Computed values

According to r2SCAN+U, 9R-barium manganite (space group R-3m) has a heat capacity per unit mass at 300 K of 0.414 kJ/(kg K).
According to HSE06 + spin-orbit coupling, holes in ordered SnSe1.5S0.5 (space group P-1) has a Seebeck coefficient at 900 K and a carrier concentration of 1e+18 cm⁻³ of 409 μV K⁻¹, a Seebeck coefficient at 900 K and a carrier concentration of 1e+19 cm⁻³ of 578 μV K⁻¹, a Seebeck coefficient at 900 K and a carrier concentration of 1e+20 cm⁻³ of 385 μV K⁻¹ and a Seebeck coefficient at 900 K and a carrier concentration of 1e+21 cm⁻³ of 190 μV K⁻¹.